Simulation summary

compound & case & method & remark & ligand uptake energy (negative = exothermic) [eV] \\
\hline
HfF4(100) with a single extra HfF4 formula unit & reaction Hf(acac)2* + F* + Hacac(g) → Hf(acac)3* + HF(g) at the added Hf atom (originally bonded to 6 F), surface unit cell of 1.52 nm² & r2SCAN+rVV10 & not checked against measurements; a state may be metastable; crowded by its periodic images & -0.31 \\
fluorinated ZnO(10-10) in the wurtzite structure, 11.9×10¹⁴ F/cm² & reaction Zn(CF3COO)* + F* + CF3COOH(g) → Zn(CF3COO)2* + HF(g) at a top Zn atom (originally bonded to 4 F and 1 O), surface unit cell of 1.34 nm² & r2SCAN+rVV10 & not checked against measurements; the surface is metastable, as it has a lower form & -1.00 \\